{"formula": "Ag2CdSiS4", "sg": "I-42m", "xc": "TASK", "computed excess of the least direct gap over the band gap in TASK [eV]": 0.14}
{"formula": "ZnHfO3", "sg": "R3c", "xc": "TASK", "computed excess of the least direct gap over the band gap in TASK [eV]": 0.00}
{"formula": "AgIn₂AsSe₂", "sg": "I-4m2, no. 119", "xc": "TASK", "computed excess of the least direct gap over the band gap in TASK [eV]": 0.00}
{"formula": "Mg4Te3S", "sg": "Pmm2", "xc": "TASK", "computed excess of the least direct gap over the band gap in TASK [eV]": 0.08}
{"formula": "SrCu2S2", "sg": "I41/amd", "xc": "TASK", "computed excess of the least direct gap over the band gap in TASK [eV]": 0.00}
{"formula": "AgMg₂InS₄", "sg": "Pmn2₁, no. 31", "xc": "TASK", "computed excess of the least direct gap over the band gap in TASK [eV]": 0.00}
{"formula": "Al₄GeS₇", "sg": "Pmn2₁, no. 31", "xc": "TASK", "computed excess of the least direct gap over the band gap in TASK [eV]": 0.03}
{"formula": "AgInTeS", "sg": "I2₁2₁2₁, no. 24", "xc": "TASK", "computed excess of the least direct gap over the band gap in TASK [eV]": 0.00}
{"formula": "ordered Mg₀.₂₅Hg₀.₂₅Zn₀.₅Se", "sg": "I-42m, no. 121", "xc": "TASK", "computed excess of the least direct gap over the band gap in TASK [eV]": 0.00}
{"formula": "chalcopyrite BeGeAs₂", "xc": "TASK", "computed excess of the least direct gap over the band gap in TASK [eV]": 0.52}
{"formula": "ordered Sc₀.₂₅Ga₀.₇₅N", "sg": "Cm, no. 8", "xc": "TASK", "computed excess of the least direct gap over the band gap in TASK [eV]": 0.09}
{"formula": "α-Na₂PtO₃", "xc": "TASK", "computed excess of the least direct gap over the band gap in TASK [eV]": 0.11}